CsNCO (space group R3m) by PBEsol -> bulk modulus 14 GPa
LaAgIn2 intermetallic (space group R3m) by PET-OMAD-S (machine-learned potential) (remark: without LO-TO splitting) -> highest zone-center phonon 133 cm⁻¹
BaSi6N8O (space group Imm2) by BLYP+D3 -> theoretical smallest direct gap 4.473 eV
scandium aluminum nitride Sc4Al3N7 (space group R3m) by PBEsol (remark: without LO-TO splitting) -> highest zone-center phonon 737 cm⁻¹
sodium lithium lutetium sulfide Na2LiLu3S6 (space group C2/m) by r²SCAN -> density 5.089 g/cm³, mean distance to the nearest neighbour 2.713 Å, lattice constant a 6.700 Å, lattice constant b 11.60 Å, lattice constant c 6.839 Å, β of the conventional cell 109.0 °
TlNaS (space group P4/nmm) by rSCAN -> electron effective mass 0.29 electron masses
ZnSnBi2 (space group I-42d) by HISS -> volume 34.1 Å³ per atom
PdAu5 intermetallic (space group Cmmm) by vdW-DF3-opt2 -> volume 17.0 Å³ per atom
Al3BP4 (space group R3m), in the Al3BAs4 lattice by PBE0 -> theoretical smallest direct gap 2.337 eV
lanthanum gold oxide La2AuO2 (space group I4/mmm) by r2SCAN+rVV10 -> density of states within about 0.2 eV of the Fermi level 0.291 states/eV per atom
rutile SnO2 (space group P42/mnm) by PBEsol on HSE06 bands+SOC -> electron mobility at 300 K (mean over directions) 382.4 cm²/(V s), electron mobility at 300 K (in the basal plane) 330.1 cm²/(V s), electron mobility at 300 K (along c) 487.2 cm²/(V s), electron mobility at 300 K (in the strained plane, on average) 408.6 cm²/(V s), electron mobility at 300 K (normal to the strained plane) 330.1 cm²/(V s); vs lab value: electron mobility 260 cm²/(V s), electron mobility 250 cm²/(V s) (bulk, approximate value), electron mobility 240 cm²/(V s) (approximate)
TiGeO4 (space group I-4m2), -1% biaxial strain parallel to (001) by M06 -> theoretical band gap 4.57 eV